* HfZrTa2O8 (space group Pm): DFT (r2SCAN) mean atomic volume 11.1 Å³ per atom
* tetragonal MgNi₄O₈Sr (space group I-4m2), spins ferromagnetic: AM05 (remark: doubtful: it includes the strain energy of another functional's geometry) E_form -1.24 eV per atom
* SnSi7C8 (space group P3m1), +1.2% biaxial strain in the (0001) plane: GFN1-xTB (tight binding) harmonic mean of the directional hole effective masses 1.429 mₑ, strain-induced change in total energy 4.976 meV atom⁻¹, ⟨σ∥⟩ (tension positive) 5.646 GPa
* orthorhombic C₆ErLa₂Mn₈ (space group Fmmm): DFT (PBE) mean atomic volume 11.6 Å³ per atom
* cubic Br₃CsPb (space group Pm-3m), +1.5% uniaxial strain along [110]: LAK calculated band gap 2.38 eV
* Sc2YAl3N6 (space group C2/m): DFT (PBE) mean atomic volume 11.0 Å³ per atom
* tetragonal Cu₂MnPbS₄ (space group I-42m): DFT (PBE) average DOS within approximately ±0.2 eV of the Fermi level 0.338 states/eV per atom, DOS spin polarization near EF 75.19 %, maximum spin magnetic moment on a single atom 3.091 Bohr magnetons
* trigonal BiCaMn₂Sb (space group P3m1), -0.8% uniaxial strain along [11-20]: DFT (LDA) total magnetic moment per atom 0.00 Bohr magnetons per atom
* monoclinic ordered Sn₀.₅Si₀.₅O₂ (space group C2/m), -1% biaxial strain in the (100) plane: DFT (PBEsol) distance from tin to the furthest atom in its first coordination sphere 1.937 Å, strain perpendicular to the (100) plane 0.651 %
* rock-salt HfN (space group Fm-3m): AM05 average DOS within approximately ±0.2 eV of the Fermi level 0.293 states/eV per atom, average electron speed at the Fermi level 11.30 10⁵ m/s
* rhombohedral Al₃O₆Sc (space group R3): DFT (PBE) VRH shear modulus G 113.8 GPa, E_VRH 288.4 GPa, single-crystal elastic constant C11 392.1 GPa, single-crystal elastic constant C12 160.6 GPa, single-crystal elastic constant C13 104.7 GPa
* monoclinic Pb₆S₃SeTe₂ (space group C2/m), -0.5% biaxial strain in the (100) plane: DFT (LDA) strain-induced change in total energy 0.472 meV atom⁻¹, ⟨σ∥⟩ (tension positive) -0.568 GPa